We ran PBEsol on HfSi (hafnium monosilicide) (space group Cmmm, No. 65) and found that its near-Fermi-level density of states (DOS, window half-width ≈ 0.2 eV) is 0.418 states/eV per atom and its average Fermi velocity is 5.237 10⁵ m/s.